Computed values

At the r²SCANh level, Sr$_{3}$InPO$_{3}$ (P6$_{3}$/mmc, hexagonal) shows a calculated lowest direct bandgap of 0.916 eV.

According to GW (G₀W₀@r²SCAN), Li$_{4}$HgP$_{2}$ (R-3m, rhombohedral) has a calculated lowest direct bandgap of 2.484 eV.

At the HSE06 level, InGa2N3 (P3m1) (+2.4% biaxial strain in the (0001) plane, other dimensions held) shows a calculated lowest direct bandgap of 1.411 eV.

At the DD-RSH-CAM level, Mg2CdZn2S5 (I-4m2) shows a calculated lowest direct bandgap of 4.125 eV.

At the HSE06 level, TiSiC$_{2}$ (P3m1, trigonal) (-2% uniaxial strain along [0001]) shows a calculated lowest direct bandgap of 1.752 eV, a strain energy of 2.252 meV/atom and a longitudinal stress in uniaxial tension (+) or compression (−) of -2.757 GPa.

According to HISS, Al$_{5}$N$_{2}$P$_{3}$ (R3m, rhombohedral) has a calculated lowest direct bandgap of 1.169 eV.

At the TASK level, SiGe (Amm2, orthorhombic) (+1.5% shear strain between [100] and [001]) shows a calculated lowest direct bandgap of 1.078 eV.

According to HSE06+D3(BJ), InGa$_{3}$Te$_{2}$S$_{2}$ (P3m1, trigonal) (+3.38% shear strain between [1-100] and [11-20]) has a calculated lowest direct bandgap of 0.521 eV, a strain energy of 2.918 meV/atom and a shear stress τ of 1.074 GPa.